Task: estimate the hybrid DFT (HSE06) result for the Se–Se complex (Se_Si–Se_Si) in Si (ground-state configuration in each charge state).
Answer: transition level above the valence band top at a hydrostatic volume change of -1.5% (+2/+1) 0.735 eV, transition level above the valence band top at a hydrostatic volume change of +1.5% (+2/+1) 0.763 eV, transition level above the valence band top at -2% biaxial strain in the (001) plane in the most favourable orientation (+2/+1) 0.592 eV, transition level above the valence band top at +2% biaxial strain in the (001) plane in the most favourable orientation (+2/+1) 0.558 eV, transition level above the valence band top at -1% strain under uniaxial stress along [110] in the most favourable orientation (+2/+1) 0.684 eV and transition level above the valence band top at +1% strain under uniaxial stress along [110] in the most favourable orientation (+2/+1) 0.738 eV